DFT results

When bismuth on the calcium site in Ba1 Ca1 Ge1 (Pnma) (sublattice concentration 1/8) is calculated with HSE06 hybrid DFT (remark: doubtful: it includes the strain energy of another functional's geometry), the energy of substitution is 0.7 eV.

We ran DFT (PBEsol) on platinum on the iridium site in L10 VIr (P4/mmm) (sublattice concentration 1/16) and found that its density of states within about 0.4 eV of the Fermi energy is 1.033 states/eV per atom.

When vanadium on the manganese site in Al1 Fe1 Mn1 Mo1 (P4mm) (sublattice concentration 1/8) is calculated with r2SCAN meta-GGA, the a is 2.944 angstrom, the length of lattice vector c is 5.787 angstrom, the mean distance between the dopant and its 14 nearest neighbours is 2.722 angstrom and the ΔV/V (per-atom volumes) is 0.908 %.

We ran r2SCAN+rVV10 on the (0001) surface of NiGeO3 (R-3) (18.2 Å film) and found that its net magnetization is 0.4 μB/atom.

When B4 In1 N5 (Cm) is calculated with DFT (PBEsol) (remark: doubtful: it relaxed to a cell whose proportions differ from the given one's by over 8%), the average volume per atom is 7 Å3/atom.

When Co1 V7 (I4/mmm) is calculated with MACE-MPA-0 (machine-learned potential), the formation energy from the elements is -0.1 eV/atom.

We ran DFT (PBEsol) on Ag1 Cu5 Ni1(11-20) (R3m) (film thickness 6.5 Å) and found that its density of states within about 0.2 eV of the Fermi energy is 0.507 states/eV per atom, its spin polarization around the Fermi energy is -21.63 % and its maximum local spin moment is 0.466 Bohr magnetons.

When Cu1 K1 S1(001) (Pnma) (film thickness 6.2 Å) is calculated with HISS, the EA is 1.1 eV.

When Al2 C4 Mo3 Nb3 (P3m1) is calculated with optB88-vdW, the density of states within about 0.4 eV of the Fermi energy is 0.548 states/eV per atom.

We ran DFT (PBEsol) on Ru3Rh4Co7 (P3m1) and found that its density of states within about 0.4 eV of the Fermi energy is 1.141 states/eV per atom, its spin polarization around the Fermi energy is -11.73 % and its maximum local spin moment is 1.749 Bohr magnetons.

We ran r2SCAN meta-GGA on a neutral aluminum vacancy defect (site 2 of 3) in Al5 Co1 Fe4 (P4/mmm) (40-atom supercell) and found that its mean radial displacement of the defect's first coordination shell (positive outward) is -0.142 angstrom and its maximum host-atom displacement is 0.264 angstrom.

When AgAlSnSe4 (Imma) is calculated with HSE06 hybrid DFT, the calculated largest eigenvalue gap in the neighborhood of the Fermi level is 0.646 eV and the calculated occupied-unoccupied gap is 0.646 eV. In the lab, AgAlSnSe4 (tetragonal) shows a band gap of 1.85 eV.